r2SCAN meta-GGA gives orthorhombic Sc3CuO in Cmcm, No. 63 a Sc root mean square displacement (1D RMSD) at 298 K of 0.078 Å, a Cu root mean square displacement (1D RMSD) at 298 K of 0.095 Å and an O root mean square displacement (1D RMSD) at 298 K of 0.080 Å. r2SCAN meta-GGA predicts that triclinic Sr3Si2B6O16 in P-1, No. 2 has a Sr root mean square displacement (1D RMSD) at 298 K of 0.083 Å, a Si root mean square displacement (1D RMSD) at 298 K of 0.064 Å, a B root mean square displacement (1D RMSD) at 298 K of 0.070 Å and an O root mean square displacement (1D RMSD) at 298 K of 0.082 Å. r2SCAN meta-GGA predicts that trigonal BaCaMg2Si2 in P-3m1, No. 164 has a Ba root mean square displacement (1D RMSD) at 298 K of 0.112 Å, a Ca root mean square displacement (1D RMSD) at 298 K of 0.117 Å, a Mg root mean square displacement (1D RMSD) at 298 K of 0.129 Å and a Si root mean square displacement (1D RMSD) at 298 K of 0.102 Å. r2SCAN meta-GGA predicts that cubic Ca6Sn2NH in Fm-3m, No. 225 has a Ca root mean square displacement (1D RMSD) at 298 K of 0.110 Å, a Sn root mean square displacement (1D RMSD) at 298 K of 0.094 Å, a N root mean square displacement (1D RMSD) at 298 K of 0.085 Å and a H root mean square displacement (1D RMSD) at 298 K of 0.164 Å. r²SCAN+U gives orthorhombic chromium arsenate in Imma, No. 74 a Cr root mean square displacement (1D RMSD) at 298 K of 0.062 Å, an As root mean square displacement (1D RMSD) at 298 K of 0.063 Å and an O root mean square displacement (1D RMSD) at 298 K of 0.083 Å. r²SCAN+rVV10 predicts that tetragonal CsLiBr2 in P4/nmm, No. 129 has a Cs root mean square displacement (1D RMSD) at 298 K of 0.171 Å, a Li root mean square displacement (1D RMSD) at 298 K of 0.183 Å and a Br root mean square displacement (1D RMSD) at 298 K of 0.170 Å. r2SCAN meta-GGA gives B2 iron rhodium in Pm-3m, No. 221 a Fe root mean square displacement (1D RMSD) at 298 K of 0.069 Å and a Rh root mean square displacement (1D RMSD) at 298 K of 0.067 Å. r2SCAN meta-GGA predicts that monoclinic lithium europium tetraphosphate in C2/c, No. 15 has a Li root mean square displacement (1D RMSD) at 298 K of 0.115 Å, a Eu root mean square displacement (1D RMSD) at 298 K of 0.083 Å, a P root mean square displacement (1D RMSD) at 298 K of 0.081 Å and an O root mean square displacement (1D RMSD) at 298 K of 0.108 Å. r²SCAN+U predicts that 8H hexagonal perovskite Ba2CrTaO6 has a Ba root mean square displacement (1D RMSD) at 298 K of 0.075 Å, a Cr root mean square displacement (1D RMSD) at 298 K of 0.056 Å, a Ta root mean square displacement (1D RMSD) at 298 K of 0.051 Å and an O root mean square displacement (1D RMSD) at 298 K of 0.078 Å. r2SCAN meta-GGA predicts that Ba5Gd8Zn4O21 in I4/m has a Ba root mean square displacement (1D RMSD) at 298 K of 0.088 Å, a Gd root mean square displacement (1D RMSD) at 298 K of 0.065 Å, a Zn root mean square displacement (1D RMSD) at 298 K of 0.076 Å and an O root mean square displacement (1D RMSD) at 298 K of 0.088 Å. r²SCAN+U predicts that tetragonal Mg6MnVO8 in P4/mmm, No. 123 has a Mg root mean square displacement (1D RMSD) at 298 K of 0.066 Å, a Mn root mean square displacement (1D RMSD) at 298 K of 0.064 Å, a V root mean square displacement (1D RMSD) at 298 K of 0.055 Å and an O root mean square displacement (1D RMSD) at 298 K of 0.066 Å. r2SCAN meta-GGA gives Ba2Ge in Pnma a Ba root mean square displacement (1D RMSD) at 298 K of 0.147 Å and a Ge root mean square displacement (1D RMSD) at 298 K of 0.139 Å. r2SCAN meta-GGA gives C16 Zr2Ni in I4/mcm, No. 140 a Zr root mean square displacement (1D RMSD) at 298 K of 0.089 Å and a Ni root mean square displacement (1D RMSD) at 298 K of 0.091 Å. r²SCAN+rVV10 gives cubic Ca2AuBi in Fm-3m, No. 225 a Ca root mean square displacement (1D RMSD) at 298 K of 0.117 Å, an Au root mean square displacement (1D RMSD) at 298 K of 0.198 Å and a Bi root mean square displacement (1D RMSD) at 298 K of 0.110 Å. r2SCAN meta-GGA predicts that orthorhombic In3O2F5 in Pnma, No. 62 has an In root mean square displacement (1D RMSD) at 298 K of 0.068 Å, an O root mean square displacement (1D RMSD) at 298 K of 0.075 Å and a F root mean square displacement (1D RMSD) at 298 K of 0.097 Å. r2SCAN meta-GGA gives tetragonal Zn2TeS in P-4m2, No. 115 a Zn root mean square displacement (1D RMSD) at 298 K of 0.115 Å, a Te root mean square displacement (1D RMSD) at 298 K of 0.098 Å and a S root mean square displacement (1D RMSD) at 298 K of 0.098 Å. r²SCAN+U predicts that trigonal NiPdV2O8 in P-3m1, No. 164 has a Ni root mean square displacement (1D RMSD) at 298 K of 0.076 Å, a Pd root mean square displacement (1D RMSD) at 298 K of 0.059 Å, a V root mean square displacement (1D RMSD) at 298 K of 0.066 Å and an O root mean square displacement (1D RMSD) at 298 K of 0.090 Å. r²SCAN+rVV10 predicts that chalcopyrite zinc tin arsenide has a Zn root mean square displacement (1D RMSD) at 298 K of 0.113 Å, a Sn root mean square displacement (1D RMSD) at 298 K of 0.098 Å and an As root mean square displacement (1D RMSD) at 298 K of 0.097 Å. r²SCAN+rVV10 predicts that CuScTe2 in R3m has a Cu root mean square displacement (1D RMSD) at 298 K of 0.118 Å, a Sc root mean square displacement (1D RMSD) at 298 K of 0.103 Å and a Te root mean square displacement (1D RMSD) at 298 K of 0.098 Å. r2SCAN meta-GGA gives tetragonal Ce2RhIn8 in P4/mmm, No. 123 a Ce root mean square displacement (1D RMSD) at 298 K of 0.077 Å, a Rh root mean square displacement (1D RMSD) at 298 K of 0.081 Å and an In root mean square displacement (1D RMSD) at 298 K of 0.100 Å. r²SCAN+rVV10 gives AlSiAsSe in P3m1 an Al root mean square displacement (1D RMSD) at 298 K of 0.108 Å, a Si root mean square displacement (1D RMSD) at 298 K of 0.103 Å, an As root mean square displacement (1D RMSD) at 298 K of 0.103 Å and a Se root mean square displacement (1D RMSD) at 298 K of 0.107 Å. r2SCAN meta-GGA predicts that YAgCr2O8 in I-4 has an Ag root mean square displacement (1D RMSD) at 298 K of 0.105 Å, an Y root mean square displacement (1D RMSD) at 298 K of 0.077 Å, a Cr root mean square displacement (1D RMSD) at 298 K of 0.075 Å and an O root mean square displacement (1D RMSD) at 298 K of 0.098 Å. r²SCAN+U predicts that CrO(PO4) in Pnma has a Cr root mean square displacement (1D RMSD) at 298 K of 0.083 Å, a P root mean square displacement (1D RMSD) at 298 K of 0.079 Å and an O root mean square displacement (1D RMSD) at 298 K of 0.111 Å. r²SCAN+rVV10 predicts that orthorhombic Cs2Hg3Se4 in Ibam, No. 72 has a Cs root mean square displacement (1D RMSD) at 298 K of 0.170 Å, a Hg root mean square displacement (1D RMSD) at 298 K of 0.176 Å and a Se root mean square displacement (1D RMSD) at 298 K of 0.150 Å. r2SCAN meta-GGA gives cubic zirconium(IV) nitride in Fd-3m, No. 227 a Zr root mean square displacement (1D RMSD) at 298 K of 0.063 Å and a N root mean square displacement (1D RMSD) at 298 K of 0.068 Å. r2SCAN meta-GGA gives orthorhombic HfCoP in Pnma, No. 62 a Hf root mean square displacement (1D RMSD) at 298 K of 0.054 Å, a Co root mean square displacement (1D RMSD) at 298 K of 0.062 Å and a P root mean square displacement (1D RMSD) at 298 K of 0.059 Å. r²SCAN+U predicts that tetragonal RbK2Mn2F7 in I4/mmm, No. 139 has a Rb root mean square displacement (1D RMSD) at 298 K of 0.117 Å, a K root mean square displacement (1D RMSD) at 298 K of 0.149 Å, a Mn root mean square displacement (1D RMSD) at 298 K of 0.087 Å and a F root mean square displacement (1D RMSD) at 298 K of 0.152 Å. r²SCAN+rVV10 gives orthorhombic cesium guanidinate in Pnma, No. 62 a Cs root mean square displacement (1D RMSD) at 298 K of 0.148 Å, a C root mean square displacement (1D RMSD) at 298 K of 0.136 Å, a N root mean square displacement (1D RMSD) at 298 K of 0.194 Å and a H root mean square displacement (1D RMSD) at 298 K of 0.200 Å. r2SCAN meta-GGA predicts that sillenite Bi12TiO20 has a Bi root mean square displacement (1D RMSD) at 298 K of 0.097 Å, a Ti root mean square displacement (1D RMSD) at 298 K of 0.085 Å and an O root mean square displacement (1D RMSD) at 298 K of 0.113 Å. r2SCAN meta-GGA predicts that trigonal AgZnF6 in P-31c, No. 163 has an Ag root mean square displacement (1D RMSD) at 298 K of 0.082 Å, a Zn root mean square displacement (1D RMSD) at 298 K of 0.092 Å and a F root mean square displacement (1D RMSD) at 298 K of 0.119 Å. r²SCAN+rVV10 predicts that tetragonal Ba3InS4Cl in I4/mcm, No. 140 has a Ba root mean square displacement (1D RMSD) at 298 K of 0.115 Å, an In root mean square displacement (1D RMSD) at 298 K of 0.096 Å, a S root mean square displacement (1D RMSD) at 298 K of 0.121 Å and a Cl root mean square displacement (1D RMSD) at 298 K of 0.160 Å. r2SCAN meta-GGA gives Ag2InBS4 in I-4 an Ag root mean square displacement (1D RMSD) at 298 K of 0.168 Å, an In root mean square displacement (1D RMSD) at 298 K of 0.111 Å, a B root mean square displacement (1D RMSD) at 298 K of 0.100 Å and a S root mean square displacement (1D RMSD) at 298 K of 0.113 Å.